Computed values

## orthorhombic BiInY2 (space group Cmcm)
r2SCAN+rVV10 results
single-crystal elastic constant C11: 101 GPa
single-crystal elastic constant C12: 28.1 GPa
single-crystal elastic constant C13: 50.8 GPa
single-crystal elastic constant C22: 131 GPa
single-crystal elastic constant C23: 25.4 GPa
single-crystal elastic constant C33: 98.5 GPa